Calculated properties

According to BEEF-vdW on rev-vdW-DF2 geometries, an ordered monolayer of the thiol C11H24OS (R-SH → RS* + ½ H2, R = 11-hydroxyundecyl) on clean copper (111) surface (molecular coverage 5.21 nm⁻², 2 per periodic cell) (remark: not checked against measurements) has a bare-substrate work function of 4.99 eV.

According to optB88-vdW on rev-vdW-DF2 geometries, an ordered monolayer of the thiol C6H6S (R-SH → RS* + ½ H2, R = phenyl) on clean silver (111) surface (molecular coverage 4.63 nm⁻², 2 per periodic cell) (remark: not checked against measurements; noisy by about 0.05 eV) has a bare-substrate work function of 4.79 eV.

According to optB88-vdW on rev-vdW-DF2 geometries, an ordered monolayer of the phosphonic acid C8H19O3P (R-PO(OH)2 → RPO3* + H2, R = octyl) on clean molybdenum (110) surface (molecular coverage 4.77 nm⁻², 1 per periodic cell) (remark: not checked against measurements; noisy by about 0.05 eV) has a bare-substrate work function of 4.85 eV.

According to optB88-vdW on rev-vdW-DF2 geometries, an ordered monolayer of the amine C8H19N (R-NH2 → RNH2*, R = octyl) on clean cobalt (0001) surface (molecular coverage 5.44 nm⁻², 2 per periodic cell) (remark: not checked against measurements; noisy by about 0.05 eV) has a bare-substrate work function of 5.23 eV.